formula	symmetry	theory	remark	configurational energy (Cmcm ordering taken as zero) [meV atom⁻¹]
AgNCO	P-1	r2SCAN	doubtful: it includes the strain energy of another functional's geometry	13.42
ordered Ba0.5Sr0.5Ga	C2	LDA	doubtful: it includes the strain energy of another functional's geometry	1.095
TlInCuCl2Br2	I4mm	PET-MAD-S 1.6 (machine-learned potential)	doubtful: it relaxed to a cell whose proportions differ from the given one's by over 8%	-2.384
Ag2Cu2Rh3	I4/mmm	PET-OMat-S (machine-learned potential)	-	-10.39